{"compound": "barium lead vanadium oxide BaPbVO4", "space_group": "#63", "method": "HSE06 hybrid DFT", "net magnetic moment [μB/atom]": 0.1}
{"compound": "BCaSi", "space_group": "#187", "system": "(11-20) face, film thickness 10.6 Å", "method": "r2SCAN meta-GGA", "surface energy [J/m2]": 1.5}
{"compound": "MgMnBi2S4Cl2", "space_group": "C2/m", "method": "DFT (PBEsol)", "remark": "not the ground state", "lowest optical phonon at the zone centre (negative if imaginary) [cm⁻¹]": 42.52}
{"compound": "scandium indium gallium nitride ScIn2Ga2N5", "space_group": "#160", "method": "DFT-LDA", "calculated widest gap near the Fermi level [eV]": 0.734, "calculated gap between filled and empty levels [eV]": 0.734}
{"compound": "Ru6CoRhAl8", "space_group": "Cmmm", "method": "DFT-LDA", "remark": "doubtful: it includes the strain energy of another functional's geometry", "energy of mixing from Ru3CoAl4 and Ru3RhAl4 in the I4/mmm structure [meV/atom]": 1.036}
{"compound": "Ta-Co compound Ta2Co", "space_group": "#140", "system": "Sb_Ta defect, on 1 of 16 sublattice sites", "method": "BLYP", "remark": "doubtful: it includes the strain energy of another functional's geometry", "substitution energy [eV]": 1.4}
{"compound": "AsC2Hf4Se", "space_group": "#187", "system": "(11-20) face, film thickness 8.5 Å", "method": "DFT (PBEsol)", "work function [eV]": 3.8}
{"compound": "MgCuSnS4", "space_group": "Imma", "system": "Sb substituting for Mg, 1 in 4", "method": "r2SCAN meta-GGA", "substitution energy [eV]": 1.0}
{"compound": "ordered AlP0.625As0.375", "space_group": "#8", "method": "r2SCAN meta-GGA", "lattice constant a [Å]": 13.57, "lattice constant b [Å]": 15.67, "lattice constant c [Å]": 12.88}
{"compound": "W-Al compound W2Al", "space_group": "#164", "system": "(11-20) face, film thickness 8.9 Å", "method": "EAM (force field)", "surface energy [J/m2]": 1.7}
{"compound": "Cd4HgSe2Te3", "space_group": "#160", "system": "(010) face, film thickness 4.5 Å", "method": "DFT (PBEsol)", "electron affinity [eV]": 3.6}
{"compound": "SrHfO3", "space_group": "R-3c", "system": "V substituting for Hf, 1 in 6", "method": "r2SCAN+D3(BJ)", "remark": "doubtful: it includes the strain energy of another functional's geometry", "substitution energy [eV]": 3.6}